crystal, symmetry, theory, remark, result
CdIn2GeN4, "I-42m, no. 121", r2SCAN, -, mean atomic volume 14.3 Å³/atom
La2O2S (0001) (P-3m1) covered by Ag (100) (Fm-3m), -, r²SCAN+rVV10 with HSE06 band edges, this method failed a lab check: a barrier's change between two metals on one substrate, n-type Schottky barrier 1.81 eV; p-type Schottky barrier 2.27 eV